Computed values

Within HSE, interstitial hydrogen near the interface between Al2O3 and Ge(001) (3.9 Å into the Ge from interface 1, the upper (001) face of Ge against Al2O3, bonded to 2 Ge at charge +1, bonded to 1 Ge at charge -1) (remark: one site in one model; a metastable level; this method missed its lab check) is found to have a defect level for the vertical transition from charge +1 to 0, measured from the germanium valence band edge of 0.48 eV, a Franck-Condon relaxation energy in charge state 0 after the vertical transition from +1 of 0.08 eV, a defect level for the vertical transition from charge 0 to +1, measured from the germanium valence band edge of 0.32 eV, a Franck-Condon relaxation energy in charge state +1 after the vertical transition from 0 of 0.08 eV and a mass-weighted displacement ΔQ between charge states +1 and 0 of 1.8 amu^½ Å.